First-principles data

## Ta2WAl (P4/mmm)
HSE06 results
elastic stiffness coefficient c33: 364.1 GPa
elastic stiffness coefficient c44: 119.8 GPa
Hill-averaged Poisson ratio: 0.295
longitudinal sound velocity v_l (polycrystalline): 4.938 km/s
v_t (polycrystal): 2.661 km/s
Debye temperature from elastic constants: 345.6 K

## TaRhSi (Pnma), Nb substituting for Ta, site fraction 1/8
MACE-MPA-0 (machine-learned potential) results
ΔE_sub: -0.1 eV

## Y7Pt2Se2 (Imm2), (0 1 0) slab, 22.6 Å thick layer
HSE12 results
remark: doubtful: it includes the strain energy of another functional's geometry
surface energy σ: 1.5 J m-2

## Ti3Ru (Fm-3m)
r2SCAN-L results
net spin moment: 0.7 μB per atom

## Y6In2CO (Fm-3m)
LDA results
electronic density of states near the Fermi level (within about 0.4 eV): 0.401 states/eV per atom

## Pt6Ge3Si (C2/m), neutral antisite Pt on the Ge sublattice (8-fold site), 30-atom cell, chemical potentials of the pure elements
r2SCAN+SOC results
remark: doubtful: it includes the strain energy of another functional's geometry
formation energy E_f: 0.4 eV

## La6Sb2AsTe3 (P-1), neutral antisite As on the Sb sublattice, periodic cell with 36 atoms
LDA results
electronic density of states near the Fermi level (within about 0.4 eV): 0.400 states/eV per atom

## SrH4O2Cl2 (C2/c), Br substituting for Cl, site fraction 1/8
PET-OMat-S+D3(BJ) (machine-learned potential) results
ΔE_sub: 0.6 eV

## TiNbVSn (F-43m), (1 1 0) slab, 6.8 Å thick layer
r²SCAN results
remark: doubtful
electronic density of states near the Fermi level (within about 0.2 eV): 0.636 states/eV per atom
spin polarisation of the electronic states near the Fermi level: -42.90 %
maximum local spin moment: 2.624 μB

## ZnTiSiO5 (Cc), Cd substituting for Zn, site fraction 1/4
SevenNet-l3i5 (machine-learned potential) results
ΔE_sub: 0.6 eV

## Co4B6O13 (I-43m), Cu substituting for Co, site fraction 1/8
rMS-RPBEl results
remark: not the ground state
calculated widest gap in the density of states around E_F: 1.657 eV
calculated E_LUMO − E_HOMO: 0.000 eV

## Mg3ZnO4 (P-43m)
HSE06 results
calculated widest gap in the density of states around E_F: 4.452 eV
calculated E_LUMO − E_HOMO: 4.452 eV